First-principles data

[r2SCAN+rVV10] C2H6MgO6 (#61): volume = 8.7 A^3/atom
[r2SCAN+U] NaTi2O4 (Pnma) (remark: metallic, and in good metals electrons carry most of the heat): ratio of bulk to shear moduli (K/G) = 1.77, longitudinal elastic wave velocity (vl) = 8.18 km s⁻¹, transverse wave speed cT = 4.64 km s⁻¹, average speed of sound = 5.16 km s⁻¹, Debye temperature θD = 701 K, amorphous limit of the lattice thermal conductivity = 2.0 W/(m·K)
[DFT-r2SCAN] Hf5CN4 (I4/m): N(EF) with SOC = 0.28 per eV per atom, E_coh with spin-orbit coupling = 7.45 eV/atom
[DFT-r2SCAN] Sm6IrO12 (#148): electron effective mass in the ab plane = 26 m₀, electron effective mass me* along the c direction = 32 m₀
[DFT-r2SCAN] La2Pd4InSi3 (#115) (remark: metallic, and in good metals electrons carry most of the heat): ratio of bulk to shear moduli (K/G) = 3.00, longitudinal elastic wave velocity (vl) = 4.74 km s⁻¹, transverse wave speed cT = 2.28 km s⁻¹, average speed of sound = 2.56 km s⁻¹, Debye temperature θD = 284 K, amorphous limit of the lattice thermal conductivity = 0.72 W/(m·K)
[DFT-r2SCAN] Ti6VSb (#38): zz component of the V electric-field-gradient tensor in its principal axis system = -0.66 ×10²¹ V/m², electric field gradient asymmetry η at the vanadium nucleus = 0.68, abs(CQ) for V = 0.824 MHz, V NQR frequency ν_NQR (highest line) = 0.168 MHz, zz component of the Sb electric-field-gradient tensor in its principal axis system = 3.16 ×10²¹ V/m², electric field gradient asymmetry η at the antimony nucleus = 0.69
[DFT-r2SCAN] KTlH2Cl4 (#97): formation energy from the elements = -1.17 eV/atom
[r2SCAN+rVV10] ordered Ba2.5Sr0.5Sb2 (#12): formation energy from the elements = -1.21 eV/atom